r2SCAN meta-GGA predicts that TeSO$_{4}$(010) in Cc has a surface energy σ of 0.44 J/m^2.
r2SCAN meta-GGA predicts that the (101) surface of L10 MnPd in P4/mmm has a surface energy σ of 1.58 J/m^2.
r2SCAN meta-GGA predicts that SrRu$_{2}$O$_{6}$(11$\bar{2}$2) in P$\bar{3}$1m has a surface energy σ of 0.90 J/m^2.
r2SCAN+rVV10 gives the (0001) surface of Gd3YO6 in R-3 a surface energy σ of 1.45 J/m^2.
r2SCAN+rVV10 predicts that NiPdSb$_{6}$(10$\bar{1}$) in C2/m (no spin) has a surface energy σ of 0.67 J/m^2.
r2SCAN meta-GGA gives the (0001) surface of ScVB4 in P6/mmm a surface energy σ of 3.51 J/m^2.
r2SCAN meta-GGA gives Fe$_{2}$NiGa inverse Heusler alloy(111) a surface energy σ of 2.17 J/m^2.
r2SCAN meta-GGA predicts that the (100) surface of Ru7IrO16 in Immm has a surface energy σ of 1.35 J/m^2.
r2SCAN meta-GGA gives Hg$_{8}$Se$_{7}$S(210) in F$\bar{4}$3m a surface energy σ of 0.26 J/m^2.
r2SCAN meta-GGA predicts that the (120) surface of ErAlO3 in Pnma has a surface energy σ of 1.92 J/m^2.
DFT-LDA gives the (105) surface of Ti3ON in Imm2 a surface energy σ of 2.09 J/m^2.
r2SCAN+rVV10 gives LaPtSn(10$\bar{1}$0) in P$\bar{6}$2m a surface energy σ of 1.31 J/m^2.
r2SCAN+rVV10 predicts that La$_{3}$Sn(211) in Pm$\bar{3}$m has a surface energy σ of 1.05 J/m^2.
r2SCAN meta-GGA predicts that β-HgS(210) in F$\bar{4}$3m has a surface energy σ of 0.28 J/m^2.
r2SCAN+rVV10 gives the (103) surface of Cd4Te3Se in I-42m a surface energy σ of 0.52 J/m^2.
r2SCAN+rVV10 predicts that MgBeSn$_{2}$As$_{4}$(211) in I$\bar{4}$ has a surface energy σ of 0.88 J/m^2.